We ran r2SCAN on Ba3NiO5 [I4/mcm, no. 140] and found that its elongation of the equilibrium shape is 1.24, its flatness of the equilibrium shape is 1, its share of the equilibrium shape on its main form of face is 63 %, its mean surface energy of the equilibrium shape is 0.662 J/m², its formation energy of a 5 nm particle is -2.149 eV per atom and its sphericity of the equilibrium shape is 0.92.
When the (11-1) surface of ZnRuO4 [P2/c] is calculated with r2SCAN, the surface energy is 0.65 J/m².
When ordered Mg0.25Hg0.5Cd0.25Te [I-4, no. 82] is calculated with r²SCAN+rVV10, the mean surface energy of the equilibrium shape is 0.34 J/m², the share of the equilibrium shape on its main form of face is 58 %, the flatness of the equilibrium shape is 1.077, the elongation of the equilibrium shape is 1, the sphericity of the equilibrium shape is 0.92 and the formation energy of a 5 nm particle is -0.361 eV per atom.
We ran r2SCAN on the (10-12) surface of GeN3Ti4 [P63/mmc, no. 194] and found that its surface energy is 1.91 J/m².
When ZnC4N2H14Cl4 [P21/c, no. 14] is calculated with HSE06, the calculated least direct gap is 5.43 eV.
We ran r²SCAN, against HSE06's band edges on a Ca substitutional on Mg in protoenstatite (MgO3Si) and found that its defect's donor level, below the conduction-band bottom is 5.69 eV and its defect's deepest level, from the nearer band edge is 0.94 eV.
We ran r²SCAN+rVV10 on BiIn3Te3 [Cm, no. 8] and found that its energy of formation is -0.29 eV per atom.
We ran r²SCAN+rVV10 on IrTe3Y4 [Cmmm, no. 65] and found that its shear modulus is 33 GPa and its Young's modulus is 84 GPa.
When N18W [P-3, no. 147] is calculated with evGW0, the calculated band gap is 3.85 eV.
When a neutral Ti vacancy defect in double perovskite La2MnO6Ti (Ti-rich growth conditions) is calculated with r²SCAN+U, the defect formation energy is 7.62 eV.
We ran r²SCAN+rVV10 on tetradymite-type Hf2PTe2 [R-3m, no. 166] and found that its surface energy of the lowest termination of the easiest face is 0.18 J/m² and its work function of the lowest termination of the easiest face is 5.04 eV.
When the (131) surface of CaCuMg3 [Cmmm, no. 65] is calculated with r2SCAN, the surface energy is 0.81 J/m².
When the (01-12) surface of Ag2Al7Ca3 [R-3m, no. 166] is calculated with r2SCAN, the surface energy is 0.98 J/m².
We ran r²SCAN+U on As2Mg3O8 [Cmce, no. 64] and found that its shear modulus is 79 GPa and its Young's modulus is 196 GPa.
When AgY4 [I4/m, no. 87] is calculated with r2SCAN, the volume is 29.7 Å³ per atom.
We ran r²SCAN+rVV10, against HSE06's band edges on a Cu substitutional on Sn in K2Se2Sn [P21/c, no. 14] and found that its defect's acceptor level, above the valence-band top is 1.29 eV and its defect's deepest level, from the nearer band edge is 0.42 eV.
When Hg12Cd11AuO24 [C2/m] is calculated with r2SCAN, the density is 9.31 g/cm³, the energy above competing phases is 32 meV/atom, the cohesive energy is 2.63 eV/atom and the states at Fermi level is 0.04 per eV per atom.
We ran r2SCAN on BPd2 [Pnnm, no. 58] and found that its density is 9.76 g/cm³, its energy above competing phases is -32 meV/atom, its cohesive energy is 5.07 eV/atom and its states at Fermi level is 0.26 per eV per atom. When it is measured, the density is 9.93 g/cm³ (orthorhombic, theoretical density).
When Na at an interstitial site in O3Sc2 [R-3c, no. 167] is calculated with the study of a defect (r²SCAN, against HSE06's band edges, with one trapped carrier's self-interaction removed), the defect's formation energy in mid-gap, under the growth that favours it is 0.54 eV and the interstitial's formation energy in mid-gap, from its element is 0.54 eV.
We ran PBEsol on Cr8Ru [I4/mmm, no. 139] (remark: the magnetic order is undecided) and found that its largest atomic moment is 0.42 μB, its magnetisation is 0.00 T, its size of the spin polarisation at Fermi level is 0.00 % and its lead of parallel spins over the best other order is -1 meV per magnetic atom.
We ran r2SCAN on GeTi2 [Pnma, no. 62] (remark: the magnetic order is undecided) and found that its largest atomic moment is 0.67 μB, its magnetisation is 0.00 T, its size of the spin polarisation at Fermi level is 0.00 % and its lead of parallel spins over the best other order is -3 meV per magnetic atom.
We ran HSE06 on Ag2KNbSe4 [Ama2, no. 40] and found that its calculated band gap is 2.14 eV.
When cuprite-type Ag2O is calculated with r²SCAN+rVV10, the net moment is 0.00 μB per atom.
We ran PBEsol on Co5Ga6 [Immm, no. 71] and found that its volume is 12.2 Å³ per atom.